First-principles data

Calculations on ScBr2F in Immm (temperature: 300) with Boltzmann equation in PET-MAD, on a structure that the potential relaxed and DFT didn't yield a fractional contribution of the wave-like channel to κ$_{ph}$ at T = 300 K from the BTE using a machine-learning potential (MLP) of 2.00 %, a τ$_{4ph}$⁻¹/τ$_{tot}$⁻¹ for heat-carrying phonons at T = 300 K (machine-learned potential, Boltzmann equation) of 17.0 %, a MFP below which phonons contribute 50% of κ$_{lat}$ at 300 K (ML potential, BTE) of 17.3 nm, a lattice thermal conductivity along the a axis at 300 K from the Boltzmann transport equation with a machine learning interatomic potential of 9.65 W/(m·K), a κ$_L$ along b at 300 K (BTE, MLIP) of 8.29 W/(m·K) and a MLIP-based BTE lattice thermal conductivity along c at 300 K of 0.29 W/(m·K).
Measurements on ZrO2 (fluorite, Fm-3m) find a thermal conductivity of 2.1 W/(m K). Measurements on ZrO2 (phase not stated) find a thermal conductivity of 0.0195 W/(cm K), or 1.95 W/(m K) (ceramic, 298 K). Calculations on zirconium dioxide in P4$_2$/mnm (temperature: 300) with Boltzmann equation in PET-MAD, on a structure that the potential relaxed and DFT didn't yield a fractional contribution of the wave-like channel to κ$_{ph}$ at T = 300 K from the BTE using a machine-learning potential (MLP) of 2.20 %, a τ$_{4ph}$⁻¹/τ$_{tot}$⁻¹ for heat-carrying phonons at T = 300 K (machine-learned potential, Boltzmann equation) of 5.7 %, a MFP below which phonons contribute 50% of κ$_{lat}$ at 300 K (ML potential, BTE) of 23.5 nm, a lattice thermal conductivity along the a axis at 300 K from the Boltzmann transport equation with a machine learning interatomic potential of 15.27 W/(m·K), a κ$_L$ along b at 300 K (BTE, MLIP) of 15.27 W/(m·K) and a MLIP-based BTE lattice thermal conductivity along c at 300 K of 21.39 W/(m·K).
Calculations on Ba1 Cd2 Sb2 in Pnma (temperature: 300) with Boltzmann equation in PET-MAD, on a structure that the potential relaxed and DFT didn't yield a fractional contribution of the wave-like channel to κ$_{ph}$ at T = 300 K from the BTE using a machine-learning potential (MLP) of 26.15 %, a τ$_{4ph}$⁻¹/τ$_{tot}$⁻¹ for heat-carrying phonons at T = 300 K (machine-learned potential, Boltzmann equation) of 13.6 %, a MFP below which phonons contribute 50% of κ$_{lat}$ at 300 K (ML potential, BTE) of 6.0 nm, a lattice thermal conductivity along the a axis at 300 K from the Boltzmann transport equation with a machine learning interatomic potential of 0.42 W/(m·K), a κ$_L$ along b at 300 K (BTE, MLIP) of 0.72 W/(m·K) and a MLIP-based BTE lattice thermal conductivity along c at 300 K of 0.39 W/(m·K).
With Boltzmann equation in PET-OMat, on a structure that the potential relaxed and DFT didn't, we obtain for MgVO2 in R-3m (temperature: 300) a fractional contribution of the wave-like channel to κ$_{ph}$ at T = 300 K from the BTE using a machine-learning potential (MLP) of 0.84 %, a τ$_{4ph}$⁻¹/τ$_{tot}$⁻¹ for heat-carrying phonons at T = 300 K (machine-learned potential, Boltzmann equation) of 12.9 %, a MFP below which phonons contribute 50% of κ$_{lat}$ at 300 K (ML potential, BTE) of 20.8 nm, a lattice thermal conductivity along the a axis at 300 K from the Boltzmann transport equation with a machine learning interatomic potential of 25.39 W/(m·K), a κ$_L$ along b at 300 K (BTE, MLIP) of 25.39 W/(m·K) and a MLIP-based BTE lattice thermal conductivity along c at 300 K of 19.41 W/(m·K).
Calculations on Cu1 O4 Tc1 in Cmcm (temperature: 300) with Boltzmann equation in PET-MAD, on a structure that the potential relaxed and DFT didn't yield a fractional contribution of the wave-like channel to κ$_{ph}$ at T = 300 K from the BTE using a machine-learning potential (MLP) of 15.75 %, a τ$_{4ph}$⁻¹/τ$_{tot}$⁻¹ for heat-carrying phonons at T = 300 K (machine-learned potential, Boltzmann equation) of 17.3 %, a MFP below which phonons contribute 50% of κ$_{lat}$ at 300 K (ML potential, BTE) of 7.8 nm, a lattice thermal conductivity along the a axis at 300 K from the Boltzmann transport equation with a machine learning interatomic potential of 2.00 W/(m·K), a κ$_L$ along b at 300 K (BTE, MLIP) of 1.96 W/(m·K) and a MLIP-based BTE lattice thermal conductivity along c at 300 K of 1.34 W/(m·K).
Calculations on MgV2O6 in C2/m (temperature: 300) with Boltzmann equation in PET-MAD, on a structure that the potential relaxed and DFT didn't yield a fractional contribution of the wave-like channel to κ$_{ph}$ at T = 300 K from the BTE using a machine-learning potential (MLP) of 12.45 %, a τ$_{4ph}$⁻¹/τ$_{tot}$⁻¹ for heat-carrying phonons at T = 300 K (machine-learned potential, Boltzmann equation) of 9.1 %, a MFP below which phonons contribute 50% of κ$_{lat}$ at 300 K (ML potential, BTE) of 4.8 nm, a lattice thermal conductivity along the a axis at 300 K from the Boltzmann transport equation with a machine learning interatomic potential of 4.05 W/(m·K), a κ$_L$ along b at 300 K (BTE, MLIP) of 6.19 W/(m·K) and a MLIP-based BTE lattice thermal conductivity along c at 300 K of 3.85 W/(m·K).
Calculations on Mg3 Ni1 O4 in Pm-3m (temperature: 300) with Boltzmann equation in PET-OMat, on a structure that the potential relaxed and DFT didn't yield a fractional contribution of the wave-like channel to κ$_{ph}$ at T = 300 K from the BTE using a machine-learning potential (MLP) of 2.22 %, a τ$_{4ph}$⁻¹/τ$_{tot}$⁻¹ for heat-carrying phonons at T = 300 K (machine-learned potential, Boltzmann equation) of 7.4 %, a MFP below which phonons contribute 50% of κ$_{lat}$ at 300 K (ML potential, BTE) of 98.2 nm, a lattice thermal conductivity along the a axis at 300 K from the Boltzmann transport equation with a machine learning interatomic potential of 26.88 W/(m·K), a κ$_L$ along b at 300 K (BTE, MLIP) of 26.88 W/(m·K) and a MLIP-based BTE lattice thermal conductivity along c at 300 K of 26.88 W/(m·K).
With Boltzmann equation in PET-MAD, on a structure that the potential relaxed and DFT didn't, we obtain for Cs6 K4 Sn4 Te17 Zn4 in R3m (temperature: 300) a fractional contribution of the wave-like channel to κ$_{ph}$ at T = 300 K from the BTE using a machine-learning potential (MLP) of 64.00 %, a τ$_{4ph}$⁻¹/τ$_{tot}$⁻¹ for heat-carrying phonons at T = 300 K (machine-learned potential, Boltzmann equation) of 12.0 %, a MFP below which phonons contribute 50% of κ$_{lat}$ at 300 K (ML potential, BTE) of 8.3 nm, a lattice thermal conductivity along the a axis at 300 K from the Boltzmann transport equation with a machine learning interatomic potential of 0.19 W/(m·K), a κ$_L$ along b at 300 K (BTE, MLIP) of 0.19 W/(m·K) and a MLIP-based BTE lattice thermal conductivity along c at 300 K of 0.18 W/(m·K).